Fr2CrAs2 (space group Ibam, #72) / r2SCAN+rVV10 / net spin moment: 0.4 μ_B/atom
Y5Co (space group C2/m) / r2SCAN meta-GGA / net spin moment: 0.0 μ_B/atom
Cs3PbF6 (space group P21/c, #14) / r2SCAN meta-GGA / net spin moment: 0.0 μ_B/atom
Fr2KV3F12 (space group R-3, #148) / r2SCAN+U / net spin moment: 0.3 μ_B/atom
Ti3Mn8In (space group Cm, #8) / r2SCAN meta-GGA / net spin moment: 0.0 μ_B/atom
Ti2Fe2Ir2ZnAl (space group P-4m2, #115) / r2SCAN meta-GGA / net spin moment: 0.2 μ_B/atom
BaSr2Re2O9 (space group R-3m, #166) / r2SCAN meta-GGA / net spin moment: 0.0 μ_B/atom
Na7Fe3O8 (space group P-1) / r2SCAN+U / net spin moment: 0.0 μ_B/atom
SrCrTeO6 (space group P-31c, #163) / r2SCAN meta-GGA / net spin moment: 0.0 μ_B/atom
La2Co2PdP4 (space group P-4m2) / r2SCAN meta-GGA / net spin moment: 0.0 μ_B/atom
Co2As2O5 (space group P-1) / r2SCAN+U / net spin moment: 0.3 μ_B/atom
RbCe2Cl6 (space group C2/c, #15) / r2SCAN+U / net spin moment: 0.3 μ_B/atom
MnSn(PO4)2 (space group P21/m, #11) / r2SCAN+U / net spin moment: 0.0 μ_B/atom
Ca2MnAlSe5 (space group Cmc21, #36) / r2SCAN meta-GGA / net spin moment: 0.4 μ_B/atom
BaBeNpS4 (space group P21/m) / r2SCAN meta-GGA / net spin moment: 0.4 μ_B/atom
RbCuInF6 (space group Imma, #74) / r2SCAN+U / net spin moment: 0.0 μ_B/atom
Cs3Pu2ZrSe6 (space group C2/m, #12) / r2SCAN+rVV10 / net spin moment: 0.9 μ_B/atom
TlZnCrF6 (space group P312, #149) / r2SCAN+U / net spin moment: 0.3 μ_B/atom
La2CoSn2 (space group C2/m, #12) / r2SCAN meta-GGA / net spin moment: 0.0 μ_B/atom
Na3Ca(BO3)2 (space group P-3m1, #164) / r2SCAN meta-GGA / net spin moment: 0.1 μ_B/atom
Co2Pt (space group C2/m, #12) / r2SCAN meta-GGA / net spin moment: 1.4 μ_B/atom
Fe5Co3 (space group P4/mmm) / r2SCAN meta-GGA / net spin moment: 2.4 μ_B/atom
Ba5RhIn (space group C2/c, #15) / r2SCAN meta-GGA / net spin moment: 0.0 μ_B/atom
Ra2MnPaO6 (space group I4/mmm, #139) / r2SCAN+U / net spin moment: 0.0 μ_B/atom